First-principles data

Calculations on tetragonal Lu$_2$MoO$_6$ in I$\bar{4}$2m, #121 with TM (remark: doubtful) yield an orientationally averaged effective hole mass (harmonic average) of 2.005 m_e.

Calculations on V3Hg in Pm-3n with HISS (remark: doubtful) yield a lowest Γ-point phonon frequency excluding acoustic modes (imaginary reported as negative) of 84.41 1/cm.